ωB97M-V//r2SCAN+rVV10 run on non-crystalline HfO2 with 6.7 surface OH groups per square nanometer, tris(cyclopentadienyl)lanthanum adsorbed on a full inhibitor layer of (dimethylamino)trimethylsilane (bound by SiMe3(NMe2) + H* → SiC3H9* + C2H7N; 2.5 per nm²), less one molecule per cell,, A = 1.19 nm² per cell (remark: not checked against measurements; one patch of a glass that a learned potential made) finished: molecular adsorption energy (negative if bound) = -1.47 eV
r2SCAN+rVV10 run on bare Ru(0001), bis(ethylcyclopentadienyl)ruthenium adsorbed on a full inhibitor layer of CF3C2H4SH (bound by CF3C2H4SH → C3H4SF3* + ½ H2; 5.7 per nm²), 1.57 nm² cell (remark: not checked against measurements) finished: molecular adsorption energy (negative if bound) = -0.55 eV
transition-state theory on rev-vdW-DF2//r2SCAN+rVV10 run on hydroxylated hexagonal La2O3(0001), with 10.0 OH per nm², reaction MoCl5 → MoCl4* + Cl*, 1.20 nm² cell, gas at 10 Pa (remark: this method missed its lab check on sticking probabilities; a higher saddle may lie on the way; a lower path may exist; includes a rearrangement of the surface; other bonds change too; the slab has a lower form; the surface has many forms, and lower ones may exist) finished: Arrhenius activation energy of the reaction from the adsorbed state (250 °C) = 0.35 eV, log10 of the rate constant of the reaction from the adsorbed state in s⁻¹ (250 °C) = 10.0, log10 of the forward rate per site in s⁻¹, ignoring the reverse reaction (250 °C) = 4.1
transition-state theory on r2SCAN+rVV10 run on bare Ir(111) slab, reaction Hf(NMe2)4 → C8H23HfN4* + H* (by C-H scission; Hf(NMe2)4 = tetrakis(dimethylamido)hafnium), 1.02 nm² slab cell, gas phase at 10 Pa (remark: this method missed its lab check on sticking probabilities; crowded by its periodic images) finished: Arrhenius activation energy of the reaction from the adsorbed state (250 °C) = 0.52 eV, log10 of the prefactor of the reaction from the adsorbed state in s⁻¹ (250 °C) = 12.6, log10 of the rate constant of the reaction from the adsorbed state in s⁻¹ (250 °C) = 7.6, log10 of the reverse rate constant in s⁻¹ (250 °C) = 3.2, log10 of the reaction probability per collision (250 °C) = 0.0
transition-state theory on r2SCAN+rVV10 run on bare W(110) slab, ZrCl4 adsorbed on a full inhibitor layer of aniline (bound by aniline → C6H6N* + ½ H2; 2.7 per nm²), less one molecule per cell,, A = 1.48 nm² per cell (remark: not checked against measurements; with estimated vibrations) finished: Arrhenius activation energy of molecular desorption (250 °C) = 2.94 eV, log10 of the prefactor of molecular desorption in s⁻¹ (250 °C) = 17.7, log10 of the rate constant of molecular desorption in s⁻¹ (150 °C) = -17.4, log10 of the rate constant of molecular desorption in s⁻¹ (250 °C) = -10.7, log10 of the rate constant of molecular desorption in s⁻¹ (350 °C) = -6.1
r2SCAN+rVV10 run on amorphous Si3N4, surface groups: 4.3 NH2/nm² + 4.3 NH/nm², H2O adsorbed on a full inhibitor layer of 2,2,6,6-tetramethyl-3,5-heptanedione (enol) (bound by Hthd + NH2* → C11H19O2* + NH3; 1.7 per nm²), A = 1.16 nm² per cell (remark: this method missed its lab check on layers' densities and losses; one patch of a glass that a learned potential made; the slab has a lower form) finished: molecular adsorption energy (negative if bound) = -0.39 eV
ωB97M-V//r2SCAN+rVV10 run on non-crystalline SiO2 with 4.1 surface OH groups per square nanometer, reaction O-H* + Co(iPr-amd)2 → O-Co(iPr-amd)* + HiPr-amd (Co(iPr-amd)2 = bis(N,N'-diisopropylacetamidinato)cobalt), A = 1.45 nm² per cell (remark: r2SCAN+rVV10 missed its lab check on barriers; from a constrained structure, not a true saddle; one patch of a glass that a learned potential made; the slab has a lower form) finished: activation barrier (from the adsorbed state) = 0.61 eV, transition-state energy (relative to the separated reactants) = -0.97 eV
r2SCAN+rVV10 run on pristine TiN(100), reaction Ru(acac)2(CO)2 → C12H13O6Ru* + H* (by C-H scission, with the H going to the surface's N; Ru(acac)2(CO)2 = bis(acetylacetonato)dicarbonylruthenium) at a full inhibitor layer of bis(dimethylamino)dimethylsilane (bound by SiMe2(NMe2)2 → SiC4H12N* + C2H6N*; 1.1 per nm²), A = 1.78 nm² per cell finished: reacting H-N distance at the transition state = 1.24 Å, reacting C-H distance at the transition state = 1.57 Å, reacting C-Ti distance at the transition state = 2.54 Å
r2SCAN+rVV10 run on native oxide of Co metal (wurtzite CoO(0001) model, 5.7 bridging OH groups per nm²), reaction Ru(cymene)(chd) → C16H21Ru* + H* (by C-H scission, and then H2O leaves to the gas, taking the surface's OH with it; Ru(cymene)(chd) = (1,3-cyclohexadiene)(p-cymene)ruthenium), A = 1.40 nm² per cell finished: H-O distance at the transition state (a bond that the reaction forms) = 1.27 Å, C-Co distance at the transition state (a bond that the reaction forms) = 2.18 Å, C-H distance at the transition state (a bond that the reaction breaks) = 1.44 Å, lower bound on the transition state's imaginary frequency = 1247 cm-1
optB88-vdW//r2SCAN+rVV10 run on distorted bare cubic TaN(100) surface, reaction aniline → NHPh* + H* (by N-H scission, with the H going to the surface's N), A = 1.54 nm² per cell (remark: not checked against measurements; a structure isn't fully relaxed; its electronic state is in doubt; the ideal slab's distortion is peculiar to this cell) finished: reaction energy (from the separated reactants to the adsorbed products, with the surface annealed) = -1.77 eV
HSE06-D3(BJ)//r2SCAN+rVV10 run on hydroxylated m-ZrO2(-111) with 4.5 bridging OH/nm², tetrakis(dimethylamido)hafnium adsorbed on a full inhibitor layer of acetic acid (bound by AcOH + OH* → C2H3O2* + H2O; 4.5 per nm²), A = 1.33 nm² per cell (remark: not checked against measurements) finished: molecular adsorption energy (negative if bound) = -0.91 eV
r2SCAN+rVV10 run on Ru(0001) surface covered by disordered RuO2 with 3.8 OH/nm² (Ru native-oxide model), reaction C5H7O2* + H2O → Hacac + OH* at a full inhibitor layer of acetylacetone (enol) (bound by Hacac + OH* → C5H7O2* + H2O; 2.5 per nm²), A = 1.57 nm² per cell (remark: an unconfirmed saddle; one patch of a glass that a learned potential made; the saddle covers only an earlier part of the step) finished: lower bound on the transition state's imaginary frequency = 65 cm-1, zero-point correction to the transition-state energy (relative to the separated reactants) = 0.10 eV
transition-state theory on r2SCAN+rVV10 run on amorphous MoO3 with 4.1 OH per nm² (a model of molybdenum's native oxide), reaction O-H* + Ru(EtCp)2 → O-Ru(EtCp)* + EtCpH (Ru(EtCp)2 = bis(ethylcyclopentadienyl)ruthenium) at a full inhibitor layer of ethanol (bound by EtOH + OH* → C2H5O* + H2O; 3.4 per nm²), less one molecule per cell,, 1.46 nm² cell, gas at 10 Pa (remark: not checked against measurements; from a constrained structure, not a true saddle; one patch of a glass that a learned potential made; the adsorbed precursor is ionized, so this holds only at about one per cell; with estimated vibrations) finished: log10 of the prefactor of the reaction from the adsorbed state in s⁻¹ (250 °C) = 13.2, log10 of the rate constant of the reaction from the adsorbed state in s⁻¹ (250 °C) = -3.3
transition-state theory on r2SCAN+rVV10 run on bare Cu(111) slab, reaction SiH(NMe2)3 → Si(NMe2)3* + H* (SiH(NMe2)3 = tris(dimethylamino)silane) at a full inhibitor layer of butanethiol (bound by BuSH → C4H9S* + ½ H2; 6.1 per nm²), less one molecule per cell,, 1.48 nm² slab cell, gas phase at 10 Pa (remark: not checked against measurements; a surface atom is drawn up, over an unknown barrier; from a constrained structure, not a true saddle; with estimated vibrations) finished: Arrhenius activation energy of the reaction from the adsorbed state (250 °C) = 3.28 eV, log10 of the prefactor of the reaction from the adsorbed state in s⁻¹ (250 °C) = 12.1, log10 of the rate constant of the reaction from the adsorbed state in s⁻¹ (250 °C) = -19.5, log10 of the reaction probability per collision (250 °C) = -34.1
RPBE//r2SCAN+rVV10 run on bare β-Mo2N(001), reaction Hf(NMe2)4 → Hf(NMe2)3* + NMe2* (Hf(NMe2)4 = tetrakis(dimethylamido)hafnium), A = 1.44 nm² per cell (remark: not checked against measurements; its electronic state is in doubt; r2SCAN+rVV10's magnetism here may be an artefact; the slab has a lower form) finished: reaction energy (from the separated reactants to the adsorbed products) = 0.44 eV
transition-state theory on rev-vdW-DF2//r2SCAN+rVV10 run on molybdenum (110) surface with an ordered (2×1) oxygen adlayer in three-fold hollows at half-monolayer coverage, HfCl4 adsorbed on a full inhibitor layer of aniline (bound by aniline → C6H6N* + ½ H2; 3.9 per nm²), 1.82 nm² slab cell, gas phase at 10 Pa (remark: not checked against measurements; with estimated vibrations) finished: log10 of the equilibrium fractional coverage by the intact molecule, ignoring reactions (250 °C) = -9.9